When V at a Σ = 19 (116)[11̄0] symmetric tilt GB in body-centred cubic Mo (area per solute atom of 0.61 nm²) is calculated with r2SCAN (remark: not checked against measurements), the free-surface segregation energy from a substitutional site in bulk Mo (negative if bound) (solute left where the cleavage finds it) is 0.11 eV.

We ran r2SCAN on Ru at the coincidence interface of Mo(110) with N-terminated wurtzite AlN(000-1) (one solute atom per 0.84 nm², matched at 6:5 surface cells, rotated by 19.5°, AlN strained by 1.4% and -0.6%) (remark: not checked against measurements; an idealized interface, with no sites tried inside the AlN; includes a transfer of charge that parted faces wouldn't have) and found that its free-surface segregation energy from a substitutional site in bulk Mo (negative if bound) (solute on the AlN fracture surface) is -0.17 eV.